crystal  symmetry  system  method  remark  unstable stacking fault energy γ_usf with relaxation only normal to the slip plane [mJ/m²]
gallium arsenide  F-43m, #216  γ-line for a rigid shift of 1/2[1-10] on the (111) plane, in the glide set  HSE06 on r2SCAN geometries  not checked against measurements  3698